Simulation summary

Compound	Symmetry	Case	experiment	Method	Remark	Result
InAl6Sb7	R3	-	-	SevenNet-0+D3(BJ) (machine-learned potential)	-	frequency of the lowest Γ-point optical mode (negative values denote imaginary frequencies) 55.03 cm⁻¹
MoTaS2Se2	P-6m2	+0.8% (0001) biaxial strain	-	rVV10	-	theoretical E_gap 0.00 eV
Hf3Ga2 intermetallic	P4/mbm	-	-	SevenNet-l3i5 (machine-learned potential)	-	elastic stiffness c44 44.78 GPa; VRH Poisson's ratio 0.367; polycrystalline P-wave velocity 3.928 km s⁻¹; polycrystalline transverse sound velocity 1.799 km s⁻¹; Debye temperature from elastic constants 224.6 K
samarium iron carbide (SmFe2C2)	I4/mmm	+1.5% (100) biaxial strain	-	DFT-PBEsol	-	DOS within ~0.2 eV of EF 1.967 states/eV per atom; spin polarisation in the vicinity of the Fermi level 70.82 %; maximum local spin moment 5.525 μB; strain-induced change in total energy 4.908 meV/atom; average in-plane stress (σxx + σyy)/2 (tensile > 0) 4.292 GPa
tungsten silicide (W3Si2)	P4/mbm	-1% (001) biaxial strain	-	DFT-HSE06	doubtful	DOS within ~0.2 eV of EF 0.349 states/eV per atom
yttrium silver telluride (YAgTe2)	C2/m	-	YAgTe2 (trigonal, CuScS2 type, P3m1): density = 6.6 g/cm³ (X-ray)	DFT-r2SCAN	-	density 6.021 g/cm3; average nearest-neighbour interatomic distance 2.881 angstrom; unit-cell edge length a 16.44 angstrom; b-axis lattice constant 4.450 angstrom; cell length c 7.660 angstrom; β (conventional cell) 117.2 deg
L12 Fe3Ge	-	uniaxial strain ε = -2% along [001]	-	DFT-PBEsol	-	density 8.684 g/cm3; average nearest-neighbour interatomic distance 2.521 angstrom; min. Ge–1NN distance 2.521 angstrom; longest Ge bond length in the first coordination shell 2.557 angstrom; average strain perpendicular to the loading direction 0.898 %
BeCo2Si	P4/mmm	-	-	DFT (LDA)	-	frequency of the lowest Γ-point optical mode (negative values denote imaginary frequencies) 201.2 cm⁻¹
Nb2Au4Cd3 intermetallic	P-3m1	-	-	SOGGA	-	formation energy 0.01 eV/atom
InGa7Te3Se5	P3m1	-3% biaxial strain in the (0001) plane	-	r2SCAN+D3(BJ)	-	atomic volume 26.0 Å³/atom
Cu7Tl intermetallic	Fm-3m	-	-	DFT (LDA)	-	DOS within ~0.2 eV of EF 0.234 states/eV per atom
bismuth iron aluminum oxide (BiFe2AlO6)	P4/mmm	-	-	WC	-	DOS within ~0.2 eV of EF 0.441 states/eV per atom; spin polarisation in the vicinity of the Fermi level -34.12 %; maximum local spin moment 2.513 μB